When the H-Cl pair (Hᵢ–Cl_O) in monoclinic zirconium(IV) oxide (S = 1/2 center of charge -1 and roughly C1 symmetry, on the O site coordinated by 3 Zr at 2.09 Å on average) is calculated with HSE06, the net spin magnetization summed over all Cl sites is 0.02 electrons, the net spin magnetization summed over all H sites is 0.01 electrons, the net spin magnetization summed over all O sites is 0.26 electrons and the net spin magnetization summed over all Zr sites is 0.71 electrons.
We ran r2SCAN on r2SCAN+rVV10 geometries on a C atom (bonded to 3 C and O) of intact adsorbed tBuOH on adsorbate-free Mo (110) facet (at a coverage of 0.89/nm²) and found that its Bader atomic charge q(C) in the electronic ground state is 0.37 e, its atoms-in-molecules (AIM) charge on C with the core vacancy present and its charge counted is -0.66 e and its number of electrons gained by the adsorbate on core-hole formation from Bader analysis, which overestimates the charge transfer is 0.56.
When Hf₀.₅Zr₀.₅O₂ in the tetragonal P42/nmc structure with Mg replacing 3.12% of the cations, charge-balanced by vacancies on 1.56% of the O sites (coherent with the (001) plane of the polar phase at +1% biaxial strain, in its own most stable orientation, one SQS supercell (Zr₁₆Hf₁₅MgO₆₃)) is calculated with r2SCAN+rVV10 (remark: this method missed its lab check; the tetragonal cell is distorted, and is tetragonal only on average), the energy above the polar Pca2_1 film is 44.8 meV per formula unit.
We ran r2SCAN on an interstitial O atom in divanadium nitride (V₂N) (P3̄1m, trigonal) (ground-state configuration, O adjacent to 6 V and 2 N) and found that its d_min(O-V) is 2.01 Å, its d_min(O-N) is 2.41 Å and its distance between the O atom and the closest V site of the perfect lattice is 1.96 Å.
We ran LAK ΔSCF on r2SCAN geometries on an In atom (with a share of the trapped electrons; neighbours O at 2.07, 2.20, 2.23, 2.35 and 2.40 Å; nearest metal Zn at 3.02 Å; 1.93 Å from the defect) at an O vacancy (charge 0; the missing O was bonded to 2 In, 1 Ga and 1 Zn; nearest metals Ga at 1.6 Å, In at 1.9 Å, Zn at 2.3 Å, In at 2.7 Å and Ga at 3.0 Å) in non-crystalline In–Ga–Zn oxide with [In]:[Ga]:[Zn] = 1:1:2 (remark: not checked against measurements; a learned potential made the glass; includes a lasting rearrangement of the glass) and found that its In 3d core-level shift (CLS) from the mean In binding energy in the pristine film is -0.29 eV.
We ran HSE06-D3(BJ)//r2SCAN+rVV10 on the reaction O-Cu(acac)* + N2H4 → O-Cu(NHNH2)* + Hacac (co-reactant's ligand exchange; following O-H* + Cu(acac)2 → O-Cu(acac)* + Hacac; the grafted Cu is bonded to one O of the surface) on α-cristobalite SiO2(101) with 4.9 single silanols per nm² (1.63 nm² cell) (remark: not checked against measurements) and found that its E_ads before reaction (negative = bound) is -1.35 eV, its reaction energy from separated reactants to separated products is 0.50 eV, its reaction energy ΔE, separated reactants → separated products, at the most favorable site found is 0.36 eV, its reaction energy to the adsorbed product state, referenced to the separated reactants, before desorption is 0.36 eV and its desorption energy of the gaseous product is 0.14 eV.
When the gas-phase ligand-exchange reaction WOF₄ + In(CH₃)₃ → WO(CH₃)F₃ + In(CH₃)₂F is calculated with CCSD(T)//ωB97X-D3(BJ) (remark: not checked against measurements), the enthalpy change of the reaction at 298 K is 18.0 kJ/mol.
We ran HSE06 on Y on La's site in hexagonal La2O3 (P-3m1) (charge +1, spin 1/2, about C1 symmetry, nucleus: La with 7 O at 2.30 to 2.85 Å, 2.85 Å from the atom with the most spin) (remark: the isotropic part lacks core polarization) and found that its smallest-magnitude principal value of the ¹³⁹La hyperfine tensor is -3.77 MHz, its ¹³⁹La A-tensor principal component (intermediate in magnitude) is -30.2 MHz and its largest-magnitude principal value of the ¹³⁹La hyperfine tensor is -30.8 MHz.
We ran r2SCAN with half a core hole on an O atom (neighbours Ga at 1.82 Å (which has 4 O), Ga at 1.91 Å (4 O), Ga at 1.92 Å (4 O); 1.84 Å from the defect) at an O vacancy (charge +2; the missing O was bonded to 1 In and 2 Ga; nearest metals Ga at 1.9 Å, Ga at 2.2 Å, In at 2.7 Å, Ga at 3.2 Å and Zn at 3.5 Å) in low-density non-crystalline InGaZnO₄ (mass density 5.24 g/cm³) (remark: such values missed their lab check; a learned potential made the glass) and found that its oxygen K-edge absorption threshold shift ΔE relative to the same atom in the absence of the defect is -0.63 eV and its O K-edge XAS centroid shift vs. the same atom in the defect-free structure is 0.26 eV.
When the gas-phase protolysis Pt(CH3)(NH2)2Cp + NH3 → Pt(NH2)3Cp + CH4 is calculated with PW6B95-D3(BJ)//ωB97X-D3(BJ) (remark: the same calculation in ωB97M-V missed its lab check on activation energies), the activation enthalpy at 298 K relative to the separated reactants on the singlet surface is 176.7 kJ/mol.
When gaseous n-C3F7OCF=CF2 (name: perfluoro(propyl vinyl ether)) is calculated with ωB97M-V//ωB97X-D3(BJ), the fluorine 2p content of the orbital containing the added electron in the relaxed negative ion is 11 %.
When a Si vacancy near the interface of Si2N2O on Si(001) (3.5 Å into the Si from interface 2, at a site bonded to 4 Si, Fermi level at the VBM of Si, against Si) is calculated with HISS (remark: one site in one model; includes a wider rearrangement of the stack; the carrier is trapped on other atoms nearby; not checked against measurements), the E_form(q = -1) is 4.06 eV.
We ran rev-vdW-DF2 on CH₃O adsorbed on Ru(0001) with a precoverage of 5.9 CO nm⁻² (supercell area of 1.02 nm²) and found that its minimum bond length from adsorbed-species oxygen to surface ruthenium is 2.14 Å, its internal C-H bond length of the adsorbate is 1.10 Å and its internal C-O bond length of the adsorbate is 1.45 Å.
When vacancy-mediated migration of Nb in ruthenium monosilicide (RuSi) (Pm3̄m, cubic) (substitutional on the Si site, paired with V_Si) is calculated with r2SCAN (remark: not checked against measurements; may not be converged with the cell's size), the vacancy–solute binding energy, positive for attraction is 0.30 eV.
We ran r2SCAN+rVV10 on rock-salt GaN co-doped with 8.33 at.% Be and 8.33 at.% Hf (cation basis) (zero pressure, one Ga₄₀Be₄Hf₄N₄₈ SQS) and found that its average QTAIM atomic charge of Ga is 1.74 e, its average QTAIM atomic charge of Hf is 2.45 e, its average QTAIM atomic charge of Be is 1.73 e and its average QTAIM atomic charge of N is -1.80 e.
We ran optB88-vdW//rev-vdW-DF2 on the reaction H2* → 2 H* on Al/Ni-terminated NiAl(110) precovered with 14.9 H per nm² (0.94 nm² cell) (remark: the same calculation in rev-vdW-DF2 missed its lab check on clean surfaces' barriers; DFT didn't follow the whole path; it binds differently on the clean surface) and found that its difference in gas-referenced transition-state energy between the covered and clean surfaces (covered − clean) is 0.05 eV.
When a supported antimony cluster of 2 atoms on uncovered CoSi₂(111) (Si-Co-Si trilayer-terminated) (most stable horizontal arrangement) is calculated with r2SCAN+rVV10, the shortest intracluster Sb–Sb distance is 3.00 Å, the minimum distance to surface Co atoms is 2.60 Å, the Bader net charge on the supported cluster (positive = electron-deficient) is 0.23 e, the Hirshfeld-partitioned net spin moment on the supported cluster is 0.0 Bohr magnetons and the cluster/support interaction energy with the isolated cluster kept at its adsorbed geometry (positive for attraction) is 5.55 eV.
We ran harmonic transition-state theory on r2SCAN+rVV10//rev-vdW-DF2 on cyclo[C(CHCH)CHCHCHCH](ads) → CHCHCHCHCCHCH(ads) on Rh(100) (remark: the same calculation in rev-vdW-DF2 missed its lab check on barriers) and found that its log10 of the forward rate constant in s⁻¹ at 200 °C is 2.4, its log10 of the forward rate constant in s⁻¹ at 300 °C is 4.3, its log10 of the forward rate constant in s⁻¹ at 400 °C is 5.6 and its log₁₀ of the backward rate constant k_b (s⁻¹) at 300 °C is 7.0.
When H interstitial near the amorphous La₂O₃/amorphous SiO₂ interface (charge-dependent bonding (+1: 1 La + 1 O, -1: 4 La), 1.6 Å within a-La₂O₃ from interface 2) is calculated with HISS (remark: one site in one model; a metastable level in HSE06; the H stays a proton, with its electrons on the stack's own atoms; the same calculation in HSE06 missed its lab check), the +1/0 CTL referenced to the VBM of amorphous La₂O₃ is 4.70 eV.
When the C-Be pair (C_N–Be_Al) in aluminium nitride (AlN) (lowest formation energy configuration for each q) is calculated with r2SCAN (remark: the pair may not be bound; not checked against measurements), the relaxation volume in charge state -2 with the Fermi level at the valence band maximum is 0.9 Å³, the charge-state -2 relaxation volume, Fermi level pinned to the conduction band edge is -12.6 Å³, the strain derivative of the defect formation energy, dE_f/dε, for biaxial tension in the (001) plane, q = -2, E_F at the VBM is -252 meV/%, the strain sensitivity of the defect formation energy under [100] uniaxial tensile stress, signed minimum over orientations (q = -2, Fermi level at VBM) is -91 meV/% and the maximum strain derivative of the defect formation energy over orientations, uniaxial tension along [100], charge state -2, Fermi level at the VBM is -88 meV/%.
When the gas-phase ligand exchange YCl3 + Al(N(CH3)2)3 → Y(N(CH3)2)Cl2 + Al(N(CH3)2)2Cl is calculated with collision-limit rate theory on ωB97M-V//ωB97X-D3(BJ) (remark: not checked against measurements; no saddle was found, and the real rate may be far lower; the pair may be trapped as a complex), the upper bound on log10(k_∞/cm³ molecule⁻¹ s⁻¹) at 100 °C is -12.1, the upper bound on log10(k_∞/cm³ molecule⁻¹ s⁻¹) at 200 °C is -11.3, the upper bound on log10(k_∞/cm³ molecule⁻¹ s⁻¹) at 300 °C is -10.8 and the upper bound on log10(k_∞/cm³ molecule⁻¹ s⁻¹) at 400 °C is -10.4.
We ran PBEsol on anatase TiO2 with 2 In for Ti and 1 Mo for Ti in 16 formula units (lowest arrangement found, stress-free, space group C2, the ideal anatase cell's axes a ≤ b, single domain at 0 K and fixed strain) (remark: the same calculation in r2SCAN+rVV10 missed its lab check; functionals disagree over twofold along one direction; functionals disagree on whether it's polar; the cell is polar, so this may be a frozen ferroelectric's response) and found that its mean static dielectric constant ε_0 is 49.0, its static ε_r (E ∥ a) is 60.4, its zero-frequency dielectric constant for E ∥ b is 60.4 and its static k value in the c direction is 26.0.
When MgCp2 adsorbed on bare θ-TaN(0001), ending in Ta (coverage 1.12 per nm², intact) is calculated with rev-vdW-DF2 (remark: partly dissociated, with a bond stretched by over 18%; the surface is metastable, as it has a lower form; at best metastable, as a reacted form is lower in r2SCAN+rVV10), the min. d(C–Ta), adsorbate C to surface Ta is 2.09 Å.
We ran r2SCAN on a dangling-bond center Ga2In≡As• with added Cl near the interface of Al₂O₃-capped In₀.₅Ga₀.₅As(110) (1.0 Å into In₀.₅Ga₀.₅As from interface 2, bottom In₀.₅Ga₀.₅As (110) face / Al₂O₃) (remark: one site in one model; the site was built around H, so may be tight; a lower structure may be missing; the passivant also bonds to other atoms; a nearby site is lower; a lower state of another sort isn't counted; not checked against measurements) and found that its reaction energy ΔE of passivation by atom exchange with Cl₂ molecules, for a Fermi level in the middle of the In₀.₅Ga₀.₅As band gap (ΔE < 0 if exothermic) is 0.18 eV and its ΔE_r of passivation by HCl releasing 1/2 H₂ (ΔE_r < 0 exothermic), E_F = midgap of In₀.₅Ga₀.₅As is 1.15 eV.
We ran PBEsol on the solute Ru on the (111) surface of Ir (Fm-3m) (unreconstructed, with the B step (close-packed, with a triangular microfacet), on the vicinal (332) surface with terraces 12.5 Å wide, one Ru per 8.1 Å of step, with Ru as an adatom on the terrace, in an fcc hollow) and found that its μ(Ru) is 1.0 Bohr magnetons.
When Ti₂AlC (P6₃/mmc, hexagonal) (MAX phase, [101̄0] uniaxial tension, transverse stresses relaxed) is calculated with r2SCAN, the true stress in tension at 1% strain is 2.96 GPa, the true stress in tension at 2.5% strain is 7.15 GPa, the true stress in tension at 5% strain is 13.4 GPa, the true stress in tension at 7.5% strain is 18.7 GPa, the true stress in tension at 10% strain is 23.1 GPa and the true stress in tension at 12.5% strain is 26.4 GPa.
We ran r2SCAN on Be on Ga's site next to Zr on Ga's site in β-Ga2O3 (C2/m) (in its lowest form at each charge) (remark: not checked against measurements) and found that its defect relaxation volume for q = 0 is -0.7 Å³, its rate of change of formation energy with (001) in-plane biaxial tensile strain at charge 0 is -12 meV/% and its dE_f/dε (uniaxial stress ∥ [100], tensile ε > 0, q = 0) is -5 meV/%.
We ran r2SCAN+rVV10 on the added Ni atom (originally bonded to 4 Cl) carrying 1 Me2amd (the surface has 1 Cl fewer; Me2amd = N,N'-dimethylacetamidinate) on NiCl2(10-14) with one added NiCl2 unit (1.44 nm² cell) and found that its Bader charge on Ni is 1.07 e, its Q_Bader(ligands, total) is -0.34 e, its Δz of the Ni atom (positive outward) is 0.64 Å, its minimum Ni-surface bond length is 2.19 Å and its number of remaining Ni–surface bonds is 2.
When an O atom (bonded to 3 In; 2.01 Å from the defect) at interstitial H (charge -1; as a hydroxyl; nearest metals Zn at 2.5 Å, Zn at 2.7 Å, In at 2.7 Å, In at 3.0 Å and In at 3.0 Å) in amorphous indium zinc oxide with an atomic In:Zn ratio of 2:1 is calculated with r2SCAN (remark: not checked against measurements; a learned potential made the glass; the structure isn't a minimum in HSE06; it may ionize in a larger cell; metals trap two of the electrons, and in HSE06 such forms are almost never as stable as charge +1; includes a lasting rearrangement of the glass; without the cell's charged background, about 0.2 eV higher per unit of positive charge; with the core hole its sign may differ), the O 1s XPS binding energy shift (initial-state approximation) referenced to the mean of all O sites in the defect-free film is -0.22 eV and the initial-state O 1s core-level binding energy shift relative to the same atom in the defect-free structure is 0.30 eV.
We ran r2SCAN on an O atom (bonded to 2 Ga and 1 Zn; 3.15 Å from the defect) at an O vacancy holding one H (charge +1; as H on metal; the missing O was bonded to 3 Ga; nearest metals Ga at 1.8 Å, Ga at 2.0 Å, Ga at 2.5 Å, Ga at 3.4 Å and In at 3.6 Å) in non-crystalline In–Ga–Zn oxide with [In]:[Ga]:[Zn] = 1:4:1 (remark: such values missed their lab check; a learned potential made the glass) and found that its ¹⁷O quadrupolar coupling constant C_Q is -5.07 MHz and its EFG tensor asymmetry is 0.61.
We ran r2SCAN ΔSCF on r2SCAN+rVV10 geometries on a C atom (in C6H18N3Zr; bonded to 3 H and N; one of 6 alike) of the adsorbed product of the step O-H* + Zr(NMe2)4 → O-Zr(NMe2)3* + HNMe2 on amorphous HfO2 with 6.7 OH per nm² (coverage 0.84 per nm²) (remark: not checked against measurements; one small patch, and a learned potential made the glass; the product may have lower forms) and found that its C 1s chemical shift relative to C bonded to 3 H and N in gaseous tetrakis(dimethylamido)zirconium, averaged over 8 such atoms is -1.25 eV, its initial-state part of the C 1s shift (relative to C bonded to 3 H and N in gaseous Zr(NMe2)4, a mean over 8 such atoms) is -0.18 eV and its final-state contribution to the C 1s core-level binding-energy shift relative to C bonded to 3 H and N in gas-phase Zr(NMe2)4, averaged over 8 such atoms is -1.07 eV.
We ran HSE06 ΔSCF on r2SCAN+rVV10 geometries on an O atom (in C2HF3O2; bonded to H and C; accepting an H bond from O) of reacted CF3COOH (inserted into a surface Si-N bond) on amorphous Si₂N₂O terminated with 1.7 NH₂, 3.4 OH and 3.4 NH per nm² (at a coverage of 0.85/nm²) (remark: its lab check passed, but had no case like this; one small patch, and a learned potential made the glass; the surface is metastable, as it has a lower form; other products may be lower) and found that its binding energy E_b of the oxygen 1s level with respect to the vacuum level of the surface without adsorbates (calibrated to one measured line) is 538.75 eV and its O 1s chemical shift referenced to the substrate's own O 1s line is 2.43 eV.